{"formula": "monoclinic (P21/c) ZrO2 with La on 6.25% of the cation sites and Mo on 3.12% of the cation sites", "case": "stress-free, one quasi-random Zr29La2MoO64 cell", "xc": "DFT-LDA", "remark": "not checked against measurements", "short lattice constant of the pseudocubic cell [Å]": 5.117, "intermediate pseudocubic lattice constant [Å]": 5.213, "longest pseudocubic axis [Å]": 5.254}
{"formula": "Hf0.5Zr0.5O2 in the tetragonal P42/nmc structure with Sc replacing 6.25% of the cations, charge-balanced by vacancies on 1.56% of the O sites", "case": "0% biaxial strain relative to the polar phase's (001) plane, lowest-energy orientation for this phase, one Hf15Zr15Sc2O63 SQS cell", "xc": "DFT-LDA", "remark": "not checked against measurements", "short lattice constant of the pseudocubic cell [Å]": 4.996, "intermediate pseudocubic lattice constant [Å]": 5.006, "longest pseudocubic axis [Å]": 5.187}
{"formula": "Hf0.5Zr0.5O2 in the tetragonal P42/nmc structure with Al replacing 18.8% of the cations, charge-balanced by vacancies on 4.69% of the O sites", "case": "fully relaxed, single Hf13Zr13Al6O61 SQS", "xc": "DFT-LDA", "remark": "not checked against measurements; the tetragonal cell is distorted, and is tetragonal only on average", "short lattice constant of the pseudocubic cell [Å]": 4.962, "intermediate pseudocubic lattice constant [Å]": 4.986, "longest pseudocubic axis [Å]": 5.085}
{"formula": "non-polar orthorhombic (Pbcn) HfO2 with Sn on 12.5% of the cation sites", "case": "stress-free, one quasi-random Hf28Sn4O64 cell", "xc": "GGA-PBEsol", "remark": "not checked against measurements", "short lattice constant of the pseudocubic cell [Å]": 4.896, "intermediate pseudocubic lattice constant [Å]": 5.199, "longest pseudocubic axis [Å]": 5.712}